First-principles data

Within r2SCAN+rVV10, the etch step *YF2 + HCl(g) → *YF2-Cl + H (on 1 O) (HCl splitting its H-Cl bond) on fluorinated (111)-oriented bixbyite Y2O3 surface with 3.1 × 10¹⁴ bridging F atoms/cm² (in-plane cell area of 1.94 nm²) is found to have a r(Y–Cl) (newly formed bond, product) of 2.64 angstrom. the gas-phase ion-pair formation e⁻ + GaH2Me → GaH2⁺ + CH3⁻ + e⁻ was studied in r2SCAN-D4//ωB97X-D3(BJ) (remark: not checked against measurements), where its thermodynamic energy threshold E_thr at 0 K equals 10.27 eV. the gas-phase dissociation RhH2F → RhH2 + F was studied in r2SCAN-D4//ωB97X-D3(BJ) (remark: not checked against measurements; a species has a lower, rearranged form), where its energy required to break the bond at T = 0 K equals 3.81 eV. An In atom (with a share of the trapped electrons; neighbours O at 2.16, 2.19, 2.35 and 2.44 Å; nearest metal In at 2.97 Å; 4.5 Å from the defect) at interstitial H (charge -1; as a hydroxyl; nearest metals Zn at 2.5 Å, In at 2.7 Å, Zn at 2.7 Å, Ga at 3.0 Å and Zn at 3.2 Å) in amorphous InGaZnO4 of low density (5.24 g/cm³) was studied in r2SCAN ΔSCF (remark: not checked against measurements; a learned potential made the glass; metals trap two of the electrons, and in HSE06 such forms are almost never as stable as charge +1; includes a lasting rearrangement of the glass; without the cell's charged background, about 0.2 eV higher per unit of positive charge), where its ΔBE(In 3d) relative to the In mean in the defect-free film equals -0.60 eV. the second intermediate minimum on the reaction profile for Si–N scission by OH⁻ in the water-solvated silicon nitride model cluster Si(NHSiH3)(NH2)2-NH2 (3 further explicit waters, etchant at 1 mol/L, associative path; at this point: adduct) was studied in ωB97M-V/SMD//B3LYP-D4, where its bond order (Wiberg) of the Si–N linkage to the departing fragment equals 0.39, its central Si atomic charge (IAO) equals 1.71 e, its IAO partial charge of the leaving nitrogen atom equals -0.78 e and its WBI of the newly formed Si–O bond equals 0.56. Within B3LYP-D4/C-PCM, the first intermediate in the aqueous cleavage of the Si-Si bond of SiH2(OH)-Si(SiH3)3 (a cluster model of silicon) by OH⁻ (3 further explicit waters, etchant at 1 mol/L, associative path; at this point: adduct) is found to have a d(Si–Si) for the bond to the leaving group of 2.569 angstrom. Within r2SCAN-D4//ωB97X-D3(BJ), gaseous Ti(NH2)(NMe2) (name: amido(dimethylamido)titanium) (remark: not checked against measurements; a structure keeps a stray imaginary mode) is found to have a vertical IP of 6.10 eV, an adiabatic ionization energy of 6.05 eV, a vertical electron affinity of 0.16 eV and an EA (adiabatic) of 0.21 eV. Within HISS, an O vacancy near the interface of amorphous Hf0.5Zr0.5O2 on amorphous SiO2 (3.1 Å into the amorphous SiO2 from interface 1, at a site bonded to 2 Si) (remark: one site in one model; not converged with the cell's size; the same calculation in HSE06 missed its lab check) is found to have a (+2/0) charge transition level above the a-Hf0.5Zr0.5O2 VBM of 3.50 eV. 1.0×10²¹ cm⁻³ B-doped SiC (polytype 4H, P63mc, Si-site dopant fraction 2.08%) (charge-neutral periodic doping, hexagonal site bonded to 4 carbon atoms, cell fixed to the undoped r2SCAN lattice, dopant site symmetry 3m, no spin-orbit interaction) was studied in HSE06 on r2SCAN geometries (remark: this method missed its lab check; another form is close in energy, and other methods may prefer it), where its calculated E_g(charged) − E_g(neutral) for the undoped host with as many holes in jellium equals -0.030 eV, its m*_opt (undoped host + jellium, same hole concentration) equals 0.986 m_0 and its unscreened plasma energy of the pristine host with as many holes and a uniform compensating background charge equals 1.19 eV. SiHBr* → SiBr* + H* on the Si-terminated NbSi2(10-12) surface was studied in harmonic transition-state theory on r2SCAN+rVV10//rev-vdW-DF2 (remark: the same calculation in rev-vdW-DF2 missed its lab check on barriers), where its decadic logarithm of the forward rate coefficient in s⁻¹ at 200 °C equals 13.0, its decadic logarithm of the forward rate coefficient in s⁻¹ at 300 °C equals 13.1, its decadic logarithm of the forward rate coefficient in s⁻¹ at 400 °C equals 13.1 and its log10(k_rev/s⁻¹) at 300 °C, per site at unit coverages equals 8.6. Within r2SCAN+rVV10, HCOOH adsorbed on a-HfO2 with a surface OH coverage of 6.7 per nm² (supercell area of 1.19 nm²) (remark: not checked against measurements; one patch of a glass that a learned potential made) is found to have an energy of molecular adsorption, with negative values meaning bound of -1.24 eV. Within scalar-relativistic ωB97M-V, an isolated neutral H–Ru atom pair (ΔE = E_pair − ΣE_atom, lowest electronic state identified) (remark: not checked against measurements) is found to have an interaction energy ΔE_int at 0.25 Å of 580.7 eV, an interaction energy ΔE_int at 0.3 Å of 401.0 eV, an interaction energy ΔE_int at 0.35 Å of 284.6 eV, an interaction energy ΔE_int at 0.4 Å of 204.4 eV, an interaction energy ΔE_int at 0.45 Å of 147.9 eV and an interaction energy ΔE_int at 0.5 Å of 107.8 eV. Within ωB97M-V//r2SCAN+rVV10, the etch reaction GaF3(s) + 2 HCOOH(g) → GaF(HCOO)2(g) + 2 HF(g) of bulk GaF3 [R-3c] (remark: only r2SCAN+rVV10 has a lab check's verdict) is found to have an overall reaction energy per atom removed of 2.19 eV. Within rev-vdW-DF2, CH3C(C)O on Si-terminated RhSi(011) (MnP prototype, axes b < a < c) is found to have an adsorbate net charge from Bader charge analysis of -1.64 e, an adsorption-induced work function change at a coverage of one adsorbate per 1.58 nm² of -0.26 eV and a highest harmonic vibrational frequency of the adsorbate of 3057 1/cm. Within r2SCAN with semicore states, a Zn atom (bonded to 5 O at 1.99 to 2.22 Å) in amorphous indium zinc oxide with an atomic In:Zn ratio of 2:1 (pristine structure from quench run 1) (remark: such values missed their lab check; a learned potential made the glass) is found to have a QCC C_Q for Zn-67 of 10.5 MHz. a short-circuited SrRuO3/PbTiO3/SrRuO3 (001) capacitor with a tetragonal P4mm film and RuO2-terminated electrodes (17 cation planes thick, ending in PbO, cubic perovskite SrRuO3 strained to fit the film, abrupt single-domain model, with Ba in place of all the outermost cations at its top interface, polarized away from the top interface) was studied in TASK on r2SCAN+rVV10 geometries (remark: not checked against measurements; sensitive to spin; a band edge is near the Fermi level in r2SCAN+rVV10, so carriers may spill into the film; a band edge is near the Fermi level in r2SCAN+rVV10, so carriers may spill into the film in the reference capacitor), where its shift in the top-electrode electron injection barrier, referenced to the stoichiometric interface equals 0.26 eV.